Simulation summary

According to rev-vdW-DF2, CH3 adsorbed on Ni-terminated δ-Ni2Si(100) (axes b < a < c) precovered with 2.9 PF3 per nm² (1.05 nm² cell) (remark: this method missed its lab check on clean surfaces) has an adsorption energy (negative if bound) of -2.29 eV and a change in adsorption energy from the clean surface (positive if weaker) of -0.11 eV.
According to RPBE//rev-vdW-DF2, the CH₄/Ir(100) adsorption system (remark: the same calculation in rev-vdW-DF2 missed its lab check) has an adsorption energy (negative if bound) of 0.11 eV.
According to optB88-vdW//rev-vdW-DF2, Al(CH3)2Cl adsorbed on Al-terminated RuAl(100) precovered with 1.9 chd per nm² (1.61 nm² cell, chd: 1,3-cyclohexadiene) (remark: the same calculation in rev-vdW-DF2 missed its lab check on clean surfaces) has an adsorption energy (negative if bound) of -1.87 eV.
According to HSE06-D3//r²SCAN+rVV10, WCl5 adsorbed on bare GaAs(110) (coverage 0.74 per nm², intact) (remark: the same calculation in r2SCAN+rVV10 missed its lab check) has an adsorption energy (negative if bound) of -2.10 eV.
According to HSE06-D3//r²SCAN+rVV10, acetic acid adsorbed on GaN(0001), with three Cl for every four top Ga atoms (molecular adsorbate, areal density 0.95 nm⁻²) (remark: not checked against measurements; the slab has an unscreened polarization field; a bond of the surface opens) has an adsorption energy (negative if bound) of -0.80 eV.
According to ωB97M-V//r²SCAN+rVV10, Si₂Cl₆/monolayer WS₂, freestanding (molecular adsorbate, areal density 0.72 nm⁻²) (remark: not checked against measurements) has an adsorption energy (negative if bound) of -0.62 eV.
At the rev-vdW-DF2//r²SCAN+rVV10 level, O2 adsorbed on fluorinated wurtzite ZnO(0001), with 5.6 bridging F per nm² (coverage 0.92 per nm², intact) (remark: not checked against measurements; the slab has an unscreened polarization field) shows an adsorption energy (negative if bound) of -0.16 eV.
According to HSE06-D3//r²SCAN+rVV10, NF₃/fluorinated β-Ga₂O₃(010) (F_t 2.9 nm⁻², F_br 8.7 nm⁻²) (molecular adsorbate, areal density 0.73 nm⁻²) (remark: not checked against measurements; the surface is metastable, as it has a lower form) has an adsorption energy (negative if bound) of -0.37 eV.